Calculated properties

| compound | space group | theory | lowest optical phonon at the zone centre (negative if imaginary) [cm⁻¹] |
|---|---|---|---|
| neptunyl difluoride | R-3m, no. 166 | MACE-MPA-0+D3(BJ) (machine-learned potential) | 126.1 |